Calculated properties

Calculations on a Zn atom (bonded to 5 O; 3.78 Å from the defect) at an O vacancy holding two H (charge 0; as two H on metals; the missing O was bonded to 2 In and 1 Ga; nearest metals In at 2.0 Å, Ga at 2.0 Å, In at 2.9 Å, Ga at 3.6 Å and Ga at 3.9 Å) in amorphous InGaZnO4 with LAK on r²SCAN geometries (remark: such values missed their lab check; a learned potential made the glass; includes a lasting rearrangement of the glass) yield a nuclear quadrupole coupling constant C_Q of ⁶⁷Zn of 19.0 MHz.